DFT results

Compound  Symmetry  System  Theory  Remark  Result
Si dangling bond (backed by two Si and one Ge) with B in place of the Si near the interface of SiO2 on Si0.5Ge0.5(001) strained to Si  -  in the Si$_{0.5}$Ge$_{0.5}$, 0.8 Å away from interface 2  HSE06  one site in one model  net spin magnetic moment in charge state -1 1 Bohr magnetons; B–Si bond length, the shortest bond of the B atom, in charge state -1 2.024 Å; IAO charge of the B atom, charge state -1 -0.67 e; max. Hirshfeld spin per atom (B, q = -1) 0.43 Bohr magnetons
wurtzite GaN  P63mc  F on N's site next to Mg on Ga's site, charge 0, spin 1/2, about C1 symmetry, nucleus: N with 4 Ga at 1.94 to 1.95 Å, 1.95 Å from the atom with the most spin  r2SCAN on HSE06 geometries  this charge is never the stable one  ¹⁴N nuclear quadrupole coupling constant -0.21 MHz; atomic spin population (Voronoi partitioning) 0.066 electrons